1. gallium monosulfide, ultrathin sheet, uniaxial ΔL/L0 = +0.75% along the in-plane direction orthogonal to a shortest lattice vector: HSE06@PBE electron affinity 3.48 eV